Simulation summary

We ran DFT (PBEsol) on Ba3Ga5 [P63/mmc] and found that its mean density of states in a window of roughly ±0.4 eV centred on E_F is 0.451 states/eV per atom.

We ran DFT-LDA on substitutional tungsten in nickel (Ni) (substituted fraction x = 1/27) (remark: doubtful) and found that its mean density of states in a window of roughly ±0.4 eV centred on E_F is 1.556 states/eV per atom and its total spin magnetic moment of the cell is 10.95 μB.